Simulation summary

crystal; system; method; min. Sn-Sn interatomic distance, d_min [angstrom]; nearest-neighbour Sn–Mo spacing (minimum) [angstrom]; net Bader charge of the Sn solute atom [e]; additional expansion perpendicular to the boundary plane vs. the clean boundary [angstrom]
tin at a Σ13 (431)[-111] symmetrical tilt grain boundary in body-centered cubic molybdenum; Mo-site substitution, solute areal density 3.95 nm⁻²; r²SCAN; 2.73; 2.78; -0.09; 0.12